Simulation summary

gaseous TaF2 / PBE0-D3(BJ) (remark: a ground state's spin is unsure) / μ: 0.01 D / HOMO energy level: -6.04 eV / calculated ΔE_HOMO-LUMO: 3.34 eV / zero-point correction: 8.2 kJ mol⁻¹ / standard molar entropy S°_m(298 K): 293 J/(mol K) / harmonic vibrational frequency of the most intense IR band: 648 1/cm
clean copper (100) surface, HfCl4 adsorbed on a full inhibitor layer of aniline (bound by aniline → C6H6N* + ½ H2; 3.9 per nm²), 1.01 nm² cell / transition-state theory on r2SCAN+rVV10 (remark: not checked against measurements; with estimated vibrations) / Arrhenius desorption activation energy of the intact molecule at 250 °C: 0.52 eV / base-10 logarithm of the Arrhenius A factor for non-dissociative desorption in s⁻¹ at 250 °C: 16.5 / log10(k_des/s⁻¹) for molecular desorption at 150 °C: 10.2 / log10(k_des/s⁻¹) for molecular desorption at 250 °C: 11.4 / log10(k_des/s⁻¹) for molecular desorption at 350 °C: 12.2